DFT results

ScMoN3 (No. 40), +4.5% equibiaxial strain in (100), other strain components zero | hybrid DFT (HSE06) | theoretical smallest direct gap: 2.355 eV | energy relative to the unstrained cell: 41.57 meV/atom | mean in-plane stress, positive in tension: 9.887 GPa
HfO2 (No. 137), +4.5% uniaxial deformation along [001], cell otherwise fixed | MACE-MPA-0 (machine-learned potential) | energy relative to the unstrained cell: 15.57 meV/atom | uniaxial stress, positive in tension: 8.979 GPa
W5Mo (No. 164), in the Ta5Mo lattice | DFT (r2SCAN) | resistivity from phonons at 300 K (in the basal plane): 8.650 μΩ cm | resistivity from phonons at 300 K (along c): 8.701 μΩ cm | electron-phonon coupling constant λ: 0.333 | electrons' mean free path at 300 K: 12.61 nm
NiGe2 (No. 225) | DFT (r2SCAN) | volume: 15 Å³/atom